First-principles data

| Formula | Space group | Case | Theory | Mean screening shift of O 1s [eV] |
|---|---|---|---|---|
| AuScO2 | R-3m | - | r2SCAN | 1.17 |
| Mn4B6O13 | I-43m | element: O | r2SCAN | 2.58 |
| Ba6AuIn7O16 | I-42d | - | r2SCAN | 1.39 |
| LuCuO2 | P42/mmc | - | r2SCAN | 1.65 |